Calculated properties

Within HSE06, interstitial W in wurtzite GaN in P63mc (charge +2, spin 1, about Cs symmetry, nucleus: Ga with 4 N at 1.90 to 2.00 Å, 2.84 Å from the atom with the most spin, mean of 2 alike) is found to have a quadrupole coupling eQVzz/h of ⁶⁹Ga of -23.6 MHz, a field-gradient asymmetry η of 0.50, a net spin on the atom (in its Voronoi cell) of 0.015 electrons, a net s spin on the atom (in its PAW sphere) of 0.003 electrons, a net p spin on the atom (in its PAW sphere) of -0.002 electrons and a net d spin on the atom (in its PAW sphere) of 0.008 electrons.
The V_Ga-In_Ga complex in monoclinic gallium oxide (charge -1, spin 1, on the Ga site with 4 O at a mean 1.84 Å and the Ga site with 6 O at a mean 2.00 Å, about Cs symmetry, nucleus: Ga with 6 O at 1.97 to 2.00 Å, part of the defect, 3.78 Å from the atom with the most spin) was studied in PBEsol on HSE06 geometries, where its quadrupole coupling eQVzz/h of ⁶⁹Ga equals 10.4 MHz and its net spin on the atom (in its Voronoi cell) equals -0.002 electrons.